CsPbBr3 (Amm2, No. 38) by PET-OMat-S (machine-learned potential) (remark: doubtful) => energy relative to the Pm-3m structure -13.77 meV/atom
Sc3GaO (Pmmm, No. 47) by BEEF-vdW (remark: doubtful: it includes the strain energy of another functional's geometry) => energy relative to the Pm-3m structure 83.05 meV/atom
CsMgF3 (Pm-3m, No. 221), relaxed from P4/mbm by PET-MAD-S 1.6 (machine-learned potential) => energy relative to the Pm-3m structure 0.00 meV/atom